Calculated properties

When ZrMn$_{6}$Ge$_{6}$ [P6/mmm, hexagonal] is calculated with r²SCAN, the bulk modulus is 144 GPa. We ran r²SCAN on ordered Hf$_{0.5}$Ti$_{1.5}$P [I4mm, tetragonal] and found that its bulk modulus is 162 GPa.